{"compound": "S7 Se1 Sn2 Zr2", "space_group": "No. 6", "system": "two-dimensional crystal, 2L", "method": "r2SCAN+D3(BJ)", "conduction-band effective mass [m_0]": 0.38}
{"compound": "MgAg2SiS4", "space_group": "Fmm2", "method": "LDA", "conduction-band effective mass [m_0]": 0.21}
{"compound": "Ca1 Cu2 Se3 Si1 Te1", "space_group": "No. 8", "method": "LDA", "conduction-band effective mass [m_0]": 0.14}
{"compound": "H2 I1 La1", "space_group": "No. 164", "method": "LDA (VWN)", "conduction-band effective mass [m_0]": 1.12}